Simulation summary

Crystal & System & Method & Remark & Result \\
\hline
Ga on As's site near the interface of Al2O3 on As-terminated GaAs(001) & 6.5 Å into the GaAs from interface 2, the lower As-terminated (001) face of GaAs against Al2O3, at a site bonded to 4 Ga & HSE & one site in one model; not converged with the cell's size; this method missed its lab check & (0/-1) charge transition level above the VBM of GaAs 0.46 eV; E$_{c}$ − E(0/-1), GaAs 0.79 eV; defect level (0/-1) above E$_{V}$ of a-Al$_{2}$O$_{3}$ 4.15 eV; energy from the 0/-1 transition level up to the amorphous Al$_{2}$O$_{3}$ CBM 1.29 eV \\
O vacancy close to the GaAs(110)/HfO$_{2}$ interface & d = 3.2 Å from interface 1 (upper GaAs(110)/a-HfO$_{2}$ interface) into amorphous HfO$_{2}$, coordinated by 4 Hf & TASK & one site in one model; the same calculation in HSE06 missed its lab check & (+1/0) charge transition level above the VBM of GaAs 0.53 eV \\